Calculated properties

thermal ALD of W on W(110) from WH2Cp2, then O2, then H2 (doses: 10 Pa for 2 s then 100 Pa for 10 s then 100 Pa for 10 s, with 5 s purges) was studied in a mean-field microkinetic model on r2SCAN+rVV10//rev-vdW-DF2 (worse than guessing on published processes) (remark: this model missed its lab check; the precursor already loosens a ligand as it lands; the model has no sink for the precursor's carbon, so any that stays limits growth; saturation is unsure, as dense layers rebuild the surface; self-limited growth, with solid W17O47 favoured), where its net W GPC at 300 °C equals 1.8 atoms/nm².